{"compound": "In2Sb2S3Te3", "space_group": "Cm", "method": "PBE0@PBE", "calculated energy gap [eV]": 0.96}